Relaxed structures from a DFT study of an O vacancy near the interface of nitrided SiO2 on Si(001)

They can include metastable forms and reference structures, such as a clean host or a free molecule. Learned potentials proposed many of the starting structures, and made any amorphous part.

A periodic cell (H10N18O157Si338, charge +1, net moment 1 μB), relaxed in HSE06:
523
Lattice="12.1738 12.1738 0 -12.1738 12.1738 0 0.1774 0.0424 29.7856" pbc="T T T"
O 0.735 5.753 0.159
O -7.293 9.836 0.191
O 4.88 9.83 0.19
O 0.738 17.923 0.163
Si -1.469 11.729 0.34
O -4.96 14.762 0.331
O 7.219 14.764 0.346
Si 10.704 11.733 0.351
Si -10.559 12.472 0.382
Si 1.619 12.466 0.376
Si 4.021 5.376 0.578
Si -1.408 7.884 0.61
Si -5.8 10.367 0.624
Si 6.371 10.36 0.629
Si -3.413 15.22 0.574
Si 8.766 15.222 0.584
Si 4.023 17.548 0.579
Si -1.405 20.054 0.626
O 1.285 3.401 0.668
Si -3.68 6.996 0.749
Si -8.742 9.275 0.736
Si 3.428 9.273 0.731
Si -6.395 14.085 0.674
Si 5.784 14.086 0.689
O 1.287 15.571 0.667
Si -3.675 19.162 0.756
Si 0.068 6.34 1.575
Si 0.073 18.507 1.582
Si -2.381 13.431 1.747
Si 1.41 2.204 1.774
Si -1.231 9.88 1.819
Si 9.795 13.433 1.758
Si 1.411 14.372 1.771
Si -1.228 22.055 1.826
Si -3.563 4.964 1.907
Si 3.752 7.287 1.893
Si -4.821 8.644 1.92
Si 7.351 8.638 1.921
Si -7.319 15.833 1.917
Si 4.855 15.834 1.925
Si -3.563 17.13 1.909
Si 3.757 19.46 1.895
Si -9.75 10.934 1.97
Si 2.422 10.931 1.97
Si -6.071 12.209 2.014
Si 6.104 12.204 2.02
Si -0.53 1.839 3.123
Si -1.615 5.442 3.106
Si 1.834 6.754 3.139
Si -0.533 14.008 3.117
Si -1.614 17.609 3.107
Si 1.84 18.928 3.141
Si -4.147 12.787 3.227
Si 8.029 12.783 3.231
Si -5.439 16.491 3.213
Si 6.739 16.494 3.214
Si -6.613 7.914 3.256
Si 5.556 7.912 3.256
Si -3.005 9.285 3.257
Si 9.168 9.283 3.258
Si 0.597 10.298 3.253
Si -7.934 11.639 3.309
Si 4.238 11.634 3.311
Si -9.092 15.14 3.268
Si 3.08 15.136 3.269
Si 0.602 22.475 3.256
Si 0.038 0.02 4.543
Si -1.117 3.649 4.535
Si 2.429 4.881 4.496
Si -2.318 7.327 4.457
Si 0.034 12.191 4.54
Si -4.797 14.642 4.544
Si 7.381 14.643 4.542
Si -1.118 15.817 4.534
Si 2.431 17.054 4.497
Si -2.318 19.497 4.455
Si -6.023 6.102 4.613
Si 1.248 8.503 4.598
Si -7.276 9.756 4.576
Si 4.894 9.752 4.58
Si -6.029 18.273 4.612
Si 1.253 20.679 4.599
Si -3.598 11.025 4.67
Si 8.578 11.021 4.673
Si -8.474 13.414 4.7
Si 3.7 13.41 4.701
Si -2.965 3.076 5.898
Si 0.663 4.274 5.924
Si 4.266 5.482 5.892
Si -4.146 6.719 5.879
Si -0.575 7.913 5.931
Si -9.085 9.132 5.937
Si 3.083 9.124 5.939
Si -5.453 10.374 5.947
Si 6.721 10.371 5.947
Si -2.969 15.247 5.897
Si 0.663 16.445 5.92
Si 4.272 17.658 5.888
Si -4.148 18.89 5.874
Si -0.573 20.087 5.926
Si -1.746 11.605 5.968
Si 10.43 11.606 5.968
Si -10.336 12.79 5.965
Si 1.835 12.784 5.963
Si -6.602 14.027 5.958
Si 5.577 14.025 5.953
Si 1.261 2.464 7.301
Si -3.571 4.902 7.268
Si 0.045 6.095 7.287
Si 3.685 7.291 7.288
Si -4.801 8.529 7.261
Si 7.37 8.524 7.259
Si -1.159 9.745 7.295
Si 2.468 10.946 7.295
Si -9.699 10.955 7.295
Si -6.037 12.19 7.313
Si 6.14 12.189 7.31
Si -2.373 13.434 7.289
Si 9.806 13.437 7.289
Si 1.26 14.635 7.295
Si -7.264 15.856 7.282
Si 4.922 15.857 7.273
Si -3.577 17.074 7.264
Si 0.047 18.269 7.28
Si 3.695 19.472 7.28
Si -1.154 21.92 7.291
Si -6.637 7.911 8.623
Si 5.534 7.903 8.62
Si -2.995 9.141 8.643
Si 9.181 9.141 8.634
Si 4.301 11.569 8.641
Si -4.194 12.793 8.638
Si 7.984 12.797 8.635
Si 3.1 15.233 8.634
Si -5.427 16.476 8.621
Si 6.754 16.481 8.621
Si -1.768 17.679 8.643
Si 1.874 18.873 8.645
Si -0.557 1.863 8.661
Si 3.09 3.063 8.656
Si -1.766 5.506 8.656
Si 1.865 6.692 8.663
Si 0.664 10.325 8.664
Si -7.875 11.579 8.652
Si -0.559 14.033 8.654
Si 0.67 22.506 8.659
Si -1.147 3.694 10.011
Si 2.495 4.884 10.043
Si -6.019 6.116 10.018
Si 6.139 6.107 10.018
Si -2.389 7.324 10.024
Si 1.252 8.5 10.041
Si -7.275 9.732 9.99
Si 4.899 9.723 9.985
Si -3.603 10.961 9.997
Si 8.576 10.963 9.989
Si 0.055 12.178 9.976
Si -8.49 13.406 10.004
Si 3.683 13.397 9.979
Si -4.814 14.631 9.959
Si 7.367 14.635 9.959
Si -1.148 15.869 9.996
Si 2.522 17.063 10.007
Si -2.39 19.497 10.01
Si 1.265 20.68 10.027
Si 0.062 24.355 9.979
Si -2.986 3.087 11.322
Si -5.448 10.345 11.333
Si 6.733 10.338 11.32
Si -1.757 11.558 11.329
Si 10.421 11.559 11.323
Si 1.871 12.768 11.348
Si -6.644 14.033 11.313
Si 5.523 14.025 11.285
Si -2.987 15.253 11.309
Si 0.698 16.439 11.345
Si 0.669 4.262 11.402
Si 4.32 5.529 11.412
Si -4.204 6.713 11.401
Si -0.58 7.914 11.414
Si 3.081 9.117 11.387
Si -10.306 12.768 11.369
Si 4.333 17.707 11.396
Si -4.207 18.876 11.381
Si -0.57 20.09 11.384
Si 3.083 21.292 11.389
Si -6.097 12.182 12.638
Si 6.068 12.177 12.612
Si -2.342 13.423 12.61
Si 9.834 13.42 12.611
Si 1.3 2.414 12.738
Si -3.59 4.863 12.748
Si 7.34 8.536 12.72
Si -4.837 8.551 12.739
Si -9.754 10.93 12.747
Si 2.414 10.93 12.732
Si 1.313 14.606 12.69
Si 4.989 15.844 12.674
Si -7.184 15.855 12.707
Si -3.59 17.032 12.727
Si 0.078 18.246 12.705
Si -1.176 21.936 12.735
Si 0.029 6.073 12.769
Si 3.694 7.347 12.822
Si -1.182 9.768 12.753
Si 3.723 19.524 12.815
Si 7.94 12.845 13.825
Si -4.22 12.844 13.852
Si -7.91 11.548 14.038
Si 4.259 11.556 14.016
Si -0.518 13.962 14.011
Si -8.992 15.215 14.031
Si 3.182 15.228 13.996
Si -1.708 17.527 14.044
Si -0.553 1.77 14.062
Si -1.775 5.398 14.147
Si 1.816 6.719 14.149
Si 9.171 9.136 14.064
Si -3.021 9.181 14.089
Si 6.768 16.424 14.116
Si -5.391 16.458 14.139
Si 1.842 18.887 14.116
Si -6.604 7.978 14.193
Si 5.558 7.994 14.167
Si 0.607 10.344 14.18
Si 0.6 22.502 14.183
Si 8.408 11.079 15.227
Si -3.652 11.133 15.294
Si -2.29 19.38 15.292
Si 2.525 4.834 15.374
Si -2.403 7.292 15.378
Si -8.447 13.377 15.389
Si 3.728 13.397 15.351
Si -4.775 14.542 15.365
Si 7.386 14.515 15.357
Si -1.117 15.711 15.446
Si 2.529 17.009 15.354
Si -1.135 3.527 15.504
Si 6.179 6.125 15.507
Si 4.897 9.863 15.527
Si 0.007 12.211 15.512
Si 6.169 18.228 15.498
Si 1.154 8.514 15.586
Si -7.212 9.879 15.552
Si 12.133 12.157 15.559
Si 1.205 20.672 15.563
Si 9.979 12.044 16.645
Si -6.435 13.45 16.616
Si 5.709 13.457 16.602
Si -2.793 14.575 16.642
Si 0.879 3.853 16.72
Si 4.178 5.843 16.717
Si -4.253 6.995 16.74
Si -5.555 11.228 16.683
Si 6.498 11.213 16.679
Si -2.066 12.181 16.672
Si 1.848 13.088 16.72
Si 9.333 14.554 16.68
Si 0.877 16.032 16.679
Si 4.173 17.996 16.713
Si -4.124 19.167 16.655
O 7.831 8.694 16.798
Si 3.143 8.891 16.795
Si -10.352 13.062 16.751
Si 3.185 21.061 16.796
Si -0.822 8.104 16.872
H -1.396 9.48 16.913
Si -0.744 20.168 16.857
H -1.334 21.538 16.861
O 3.701 7.373 17.025
O -4.942 8.503 17.028
O 3.704 19.53 17.018
O 1.367 2.38 17.279
O 1.382 14.574 17.252
O 0.717 17.039 17.95
O 0.727 4.867 17.981
O -9.914 12.125 18.026
O 2.323 12.174 17.996
H -6.611 14.004 17.984
H 5.555 14.002 17.978
Si 8.25 9.539 18.097
O -3.06 15.383 18.085
O 9.028 15.395 18.094
O 4.253 5.185 18.208
N 9.641 10.834 18.227
N -2.222 11.387 18.239
O 4.245 17.342 18.209
N -4.993 10.828 18.349
N 7.125 10.833 18.341
N -9.215 9.471 18.44
N 2.988 9.515 18.423
O 0.404 10.505 18.382
O 0.344 22.618 18.355
Si -5.153 9.127 18.527
Si -10.282 10.763 18.821
Si 1.944 10.826 18.815
Si -3.763 6.721 19.037
O -6.637 8.774 19.024
Si -3.708 18.925 18.974
Si -3.714 11.713 19.086
Si -0.984 7.505 19.224
O 8.461 8.407 19.233
Si -0.99 10.61 19.201
Si 8.293 11.738 19.21
Si -0.943 19.576 19.244
Si -1.038 22.597 19.185
O -4.021 13.318 19.269
O 8.254 13.328 19.306
O -4.071 8.304 19.429
Si 0.859 5.268 19.538
Si -3.764 14.914 19.469
Si 8.408 14.948 19.52
Si 0.858 17.345 19.526
O -5.005 5.849 19.568
Si -8.133 8.74 19.603
Si 4.127 8.802 19.564
O -5.027 18.27 19.619
N -2.205 18.353 19.65
Si 3.846 5.636 19.717
N -2.215 6.246 19.68
O 0.438 6.835 19.677
O -5.194 15.648 19.748
Si 3.817 17.76 19.72
O 0.461 18.915 19.725
O 3.803 7.241 19.916
O 6.92 15.482 19.888
O 3.706 19.362 19.933
N -1.223 9.048 20.037
O 2.368 5.058 20.069
O 11.109 11.741 20.14
O 2.361 17.116 20.056
N -1.137 21.119 20.09
O -0.265 4.41 20.325
O -0.282 16.48 20.278
O -10.298 10.988 20.423
O 1.98 11.063 20.409
O -0.84 11.726 20.386
Si -5.58 17.031 20.51
O -3.424 11.209 20.601
Si 6.551 16.923 20.561
Si -1.785 4.859 20.723
O 4.992 4.978 20.653
O 8.608 11.233 20.712
Si -1.791 16.949 20.696
O 4.954 17.107 20.671
N -2.758 3.356 20.798
N -2.779 15.474 20.791
O -8.178 9.627 20.96
O 4.074 9.67 20.95
Si -2.09 11.702 21.415
Si 10.041 11.713 21.369
Si -9.306 10.569 21.641
Si 2.931 10.603 21.633
Si -1.446 9.042 21.777
Si -1.407 21.186 21.814
O -4.805 17.201 21.922
O 9.907 13.125 22.03
O 7.327 17.16 21.96
O -2.325 13.095 22.096
O -2.741 8.205 22.247
O -1.653 17.514 22.227
O -1.682 5.374 22.271
O 10.574 10.551 22.318
O -8.747 11.935 22.293
O 3.486 11.96 22.305
Si -2.884 14.579 22.307
Si 9.339 14.605 22.304
O -2.758 20.434 22.254
O -1.713 10.517 22.413
O -0.128 8.517 22.556
O 2.176 9.726 22.748
O -0.153 20.635 22.658
O 2.142 21.867 22.771
O -4.358 14.387 22.994
O 7.879 14.396 23.006
O -6.367 12.663 23.068
O 5.854 12.703 23.073
O -1.774 3.033 23.339
O -1.839 15.208 23.348
Si -5.13 5.652 23.406
Si -5.111 17.829 23.382
O 5.468 5.536 23.456
O -4.724 7.21 23.543
Si -1.188 16.667 23.537
O 5.446 17.727 23.483
O -4.72 19.393 23.549
Si -1.18 4.515 23.557
O 0.425 4.475 23.634
Si 0.944 9.144 23.598
Si -7.903 12.476 23.554
Si 4.321 12.501 23.563
O 0.417 16.592 23.629
Si -3.424 8.172 23.726
Si -3.436 20.369 23.738
Si 0.947 21.282 23.662
O 2.911 5.258 23.994
Si -5.217 13.383 23.959
Si 6.997 13.418 23.977
O 2.89 17.427 24.018
O -8.351 13.926 24.155
O 3.859 13.945 24.165
O -3.791 9.646 24.315
O 8.375 9.675 24.31
O -4.388 4.777 24.548
O 0.363 10.317 24.534
O -4.277 12.236 24.547
O -4.374 16.949 24.522
Si 4.389 5.433 24.624
O 1.391 7.946 24.583
O 7.928 12.267 24.572
Si 4.366 17.616 24.648
O 1.428 20.097 24.638
O 0.374 22.465 24.581
Si 1.591 4.672 24.724
H -2.496 7.541 24.656
O -8.048 11.378 24.734
O 4.193 11.4 24.741
Si 1.571 16.814 24.728
H -2.492 19.747 24.658
O -1.815 5.039 24.938
O -1.811 17.235 24.909
O 10.287 11.434 25.077
O -1.903 11.452 25.083
Si -3.456 10.998 25.156
Si 8.727 11.012 25.171
O -6.011 14.117 25.204
O 6.195 14.156 25.214
Si -7.563 14.626 25.421
Si 4.635 14.642 25.438
O 4.549 6.783 25.497
O -7.508 16.246 25.456
O 4.662 16.262 25.483
O 4.515 18.966 25.52
O 1.892 3.327 25.556
O 1.896 15.477 25.561
Si -3.202 16.82 25.641
Si -3.213 4.64 25.662
Si -0.526 10.923 25.727
Si -0.52 23.092 25.756
O 1.143 5.693 25.866
O -6.833 9.394 25.903
O 5.36 9.392 25.907
O 1.087 17.825 25.868
Si 0.886 7.256 25.956
Si 0.891 19.394 25.993
Si -7.842 10.651 26.147
O -0.687 7.415 26.243
Si 4.372 10.665 26.152
O -3.109 15.332 26.265
O 9.046 15.321 26.278
O -0.677 19.606 26.26
Si -6.92 7.87 26.479
Si 5.258 7.864 26.473
O -11.844 12.055 26.511
O 0.326 12.05 26.498
O -9.212 9.993 26.724
O 2.989 10.03 26.721
O -3.82 10.786 26.714
O 8.366 10.79 26.725
O -5.446 7.372 26.824
O 6.727 7.373 26.848
O -3.486 17.833 26.842
O -3.49 5.651 26.867
O -0.921 9.86 26.868
N -8.402 14.235 26.898
N 3.791 14.234 26.908
O -0.926 22.046 26.908
Si 2.288 2.946 27.082
Si 2.299 15.108 27.087
O 1.665 7.843 27.226
O -7.357 11.757 27.244
O -2.968 8.191 27.252
Si -1.371 8.396 27.322
O 4.857 11.763 27.256
O 1.692 19.941 27.267
O -2.967 20.366 27.261
Si -1.372 20.574 27.343
Si -4.038 7.013 27.504
O -1.365 13.694 27.496
O 10.793 13.68 27.496
Si -4.033 19.182 27.507
Si -2.773 14.457 27.598
Si 9.39 14.451 27.61
O 1.149 2.026 27.718
Si 2.859 8.764 27.733
O 1.17 14.177 27.724
Si 0.062 0.857 27.777
O 4.265 7.949 27.75
Si 0.068 13.022 27.769
H -4.897 13.535 27.802
H 7.266 13.532 27.843
O 4.288 20.13 27.776
Si 2.861 20.91 27.751
N -3.932 13.237 27.861
N 8.231 13.234 27.883
O 2.331 4.239 28.078
Si -3.725 11.564 28.131
Si 8.447 11.562 28.148
Si -7.974 13.035 28.05
Si 4.218 13.033 28.06
O 2.332 16.407 28.078
O -0.853 8.11 28.81
O -0.852 20.275 28.826
O -2.643 3.317 28.861
O -2.3 11.344 28.897
O 9.868 11.343 28.916
O -2.646 15.496 28.852
O -9.232 12.62 28.985
O 2.959 12.607 28.989
O -6.831 13.656 29.014
O 5.352 13.662 29.026
O -4.232 6.801 29.078
O -4.86 10.869 29.051
O 7.311 10.857 29.055
O -4.21 18.952 29.08
H 5.098 5.625 29.2
O 2.575 9.2 29.246
H 5.104 17.792 29.203
O 2.572 21.366 29.258
N 0.212 0.127 29.361
N 0.216 12.29 29.353
Si 2.081 4.69 29.632
Si 2.083 16.86 29.632
